Computed values

Hf4CaO9 (I-4), ion: Cu, by: interstitial, directions: 1 by a search for hops corrected in HSE06 (with a learned potential, which alone relaxed some or all structures) (remark: here with no correction for the supercell's size) -> migration barrier for interstitial Cu along the easiest path, by HSE06 1.58 eV
Cs3KSO4Te (Pmc21), ion: Cu, by: interstitial, directions: 1 by HSE06 (on a learned potential's structures, which DFT didn't relax again where its forces were small, with any size correction from that potential's own relaxations, and in HSE06's lattice) -> migration barrier for interstitial Cu along the easiest path, by HSE06 1.23 eV
WSi2O6 (Pbcn), ion: Cu, by: interstitial, directions: 1 by a search for hops corrected in HSE06 (with a learned potential, which alone relaxed some or all structures) -> migration barrier for interstitial Cu along the easiest path, by HSE06 1.08 eV
La2Ca9O12 (P-3m1), ion: Cu, by: interstitial, directions: 1 by HSE06 (on a learned potential's structures, which DFT didn't relax again where its forces were small, with any size correction from that potential's own relaxations, and in HSE06's lattice) -> migration barrier for interstitial Cu along the easiest path, by HSE06 4.68 eV
Mn2Nd2Ca2O9 (P321), ion: Cu, by: interstitial, directions: 1 by HSE06 (on a learned potential's structures, which DFT didn't relax again where its forces were small, with any size correction from that potential's own relaxations, and in HSE06's lattice) -> migration barrier for interstitial Cu along the easiest path, by HSE06 2.88 eV
HfCa6O8 (Fmmm) by HSE06 (on a learned potential's structures, which DFT didn't relax again where its forces were small, with any size correction from that potential's own relaxations, and in HSE06's lattice) -> migration barrier for interstitial Cu along the easiest path, by HSE06 4.85 eV
In2Ni2O7 (Fd-3m), ion: Cu, by: interstitial, directions: 1 by HSE06 (on a learned potential's structures, which DFT didn't relax again where its forces were small, with any size correction from that potential's own relaxations, and in B3LYP's lattice) -> migration barrier for interstitial Cu along the easiest path, by HSE06 1.61 eV
Al2O3 (Imma), ion: Cu, by: interstitial, directions: 1 by HSE06 (on a learned potential's structures, which DFT didn't relax again where its forces were small, with any size correction from that potential's own relaxations, and in HSE06's lattice) -> migration barrier for interstitial Cu along the easiest path, by HSE06 3.68 eV
Sc2Ba9Si6O24 (R-3) by a search for hops corrected in HSE06 (with a learned potential, which alone relaxed some or all structures) -> migration barrier for interstitial Cu along the easiest path, by HSE06 1.30 eV
Zr2Nd2O7 (Fd-3m), ion: Cu, by: interstitial, directions: 1 by a search for hops corrected in HSE06 (with a learned potential, which alone relaxed some or all structures) (remark: here with no correction for the supercell's size) -> migration barrier for interstitial Cu along the easiest path, by HSE06 1.43 eV
PaSmO4 (Fd-3m), ion: Cu, by: interstitial, directions: 1 by a search for hops corrected in HSE06 (with a learned potential, which alone relaxed some or all structures) -> migration barrier for interstitial Cu along the easiest path, by HSE06 2.79 eV
thortveitite-type Sc2Si2O7 by a search for hops corrected in HSE06 (with a learned potential, which alone relaxed some or all structures) -> migration barrier for interstitial Cu along the easiest path, by HSE06 0.74 eV
MnBiCa2O6 (Cmc21) by HSE06 (on a learned potential's structures, which DFT didn't relax again where its forces were small, with any size correction from that potential's own relaxations, and in HSE06's lattice) -> migration barrier for interstitial Cu along the easiest path, by HSE06 0.38 eV
La4Ti3O12 (P-3), ion: Cu, by: interstitial, directions: 1 by a search for hops corrected in HSE06 (with a learned potential, which alone relaxed some or all structures) -> migration barrier for interstitial Cu along the easiest path, by HSE06 2.44 eV
NiSiO3 (R-3), ion: Cu, by: interstitial, directions: 1 by a search for hops corrected in HSE06 (with a learned potential, which alone relaxed some or all structures) -> migration barrier for interstitial Cu along the easiest path, by HSE06 1.93 eV
rhombohedral AlLaO3 (R-3c), ion: Cu, by: interstitial, directions: 1 by HSE06 (on a learned potential's structures, which DFT didn't relax again where its forces were small, with any size correction from that potential's own relaxations, and in HSE06's lattice) -> migration barrier for interstitial Cu along the easiest path, by HSE06 1.06 eV
orthorhombic CrAg2O4 by a search for hops corrected in HSE06 (with a learned potential, which alone relaxed some or all structures) (remark: here with no correction for the supercell's size) -> migration barrier for interstitial Cu along the easiest path, by HSE06 0.38 eV
Ga2O3 (C2/c), ion: Cu, by: interstitial, directions: 1 by HSE06 (on a learned potential's structures, which DFT didn't relax again where its forces were small, with any size correction from that potential's own relaxations, and in HSE06's lattice) (remark: here with no correction for the supercell's size) -> migration barrier for interstitial Cu along the easiest path, by HSE06 2.92 eV
Mn3Al2Si3O12 (Ia-3d), ion: Cu, by: interstitial, directions: 1 by HSE06 (on a learned potential's structures, which DFT didn't relax again where its forces were small, with any size correction from that potential's own relaxations, and in HSE06's lattice) -> migration barrier for interstitial Cu along the easiest path, by HSE06 1.04 eV
Zn4B6O13 (I-43m), ion: Cu, by: interstitial, directions: 1 by HSE06 (on a learned potential's structures, which DFT didn't relax again where its forces were small, with any size correction from that potential's own relaxations, and in HSE06's lattice) -> migration barrier for interstitial Cu along the easiest path, by HSE06 1.70 eV
Sn6SiO8 (P63mc) by HSE06 (on a learned potential's structures, which DFT didn't relax again where its forces were small, with any size correction from that potential's own relaxations, and in HSE06's lattice) -> migration barrier for interstitial Cu along the easiest path, by HSE06 1.52 eV
Hf2MgO5 (Cmcm), ion: Cu, by: interstitial, directions: 1 by HSE06 (on a learned potential's structures, which DFT didn't relax again where its forces were small, with any size correction from that potential's own relaxations, and in HSE06's lattice) (remark: here with no correction for the supercell's size) -> migration barrier for interstitial Cu along the easiest path, by HSE06 1.29 eV